{"compound": "HfZrTi2O8", "space_group": "Pm", "method": "DFT (PBEsol)", "remark": "doubtful: the cell and its end members may not have kept one structure", "mixing energy relative to HfTiO4 and ZrTiO4 in the P21/m structure [meV/atom]": 0.386}